Calculations on interstitial Sb in TaN [P-6m2] with RPBE on r²SCAN geometries (remark: not checked against measurements; it pushes an atom of N off its site) yield a Sb defect formation energy (reference: elemental bulk Sb) of 13.80 eV.

With DD-PBE0 on r²SCAN geometries, we obtain for an isolated Ni atom dissolved in compacted a-SiO$_2$ (in charge state -1, E$_F$ = (E$_{VBM}$ + E$_{CBM}$)/2, averaged over the most favourable site per cell) (remark: not checked against measurements; the glass is a bond-switching model) a solution energy with a gas-phase Ni atom as reference of 1.70 eV.

Calculations on an extra W atom in amorphous Ni50Zr50 (relaxed from the largest voids, mean over sites) with RPBE on r²SCAN geometries (remark: not checked against measurements; a learned potential made the glass) yield a formation energy in the W-rich limit (bulk W reference) of 1.16 eV and an E$_{sol}$(TS) of the lowest-barrier hop, ref. bulk W of 2.29 eV.

Calculations on the point defect Hf$_{Ni}$ in NiSi$_2$ [Fm$\bar{3}$m] (chemical-potential range limited by precipitation of the pure elements or by vacancies forming spontaneously, without other compounds as competing phases) with PBEsol on r²SCAN geometries (remark: not checked against measurements) yield a solution energy of Hf under Ni-rich conditions, relative to bulk Hf of 3.40 eV and a solution energy of Hf under Si-rich conditions, relative to bulk Hf of 2.05 eV.

Calculations on the point defect Zr$_{Si}$ in Ti$_5$Si$_3$ [P6$_3$/mcm] (chemical-potential range limited by precipitation of the pure elements or by vacancies forming spontaneously, without other compounds as competing phases) with RPBE on r²SCAN geometries (remark: not checked against measurements) yield a solution energy of Zr under Ti-rich conditions, relative to bulk Zr of 1.96 eV and a solution energy of Zr under Si-rich conditions, relative to bulk Zr of 3.96 eV.

With DFT (r2SCAN), we obtain for the point defect Pd$_{Re}$ in Re [P6$_3$/mmc] (remark: not checked against measurements) a Pd defect formation energy (reference: elemental bulk Pd) of 0.07 eV.

With RPBE on rescaled r²SCAN geometries, we obtain for interstitial C in RhSi [Pnma] (most stable site, C taken from CH4 with release of H2) (remark: not checked against measurements) a heat of solution without zero-point correction of 4.54 eV and an impurity solution energy after r2SCAN zero-point correction of 4.00 eV.

With RPBE on r²SCAN geometries, we obtain for a vanadium dopant on an Al site in Al$_2$Au [Fm$\bar{3}$m] (chemical-potential range limited by precipitation of the pure elements or by vacancies forming spontaneously, without other compounds as competing phases) (remark: not checked against measurements) a solution energy of V under Au-rich conditions, relative to bulk V of 0.83 eV and a solution energy of V under Al-rich conditions, relative to bulk V of 1.46 eV.